| compound | case | functional | net charge of the adsorbed species by Bader analysis [e] | change in work function due to adsorption [eV] | highest harmonic vibrational frequency of the adsorbate [1/cm] |
|---|---|---|---|---|---|
| atomic hydrogen adsorbed on molybdenum (110) with PF<sub>3</sub> preadsorbed at 3.6 per nm² | in-plane cell area 1.12 nm² | rev-vdW-DF2 | -0.43 | 0.09 | 1134 |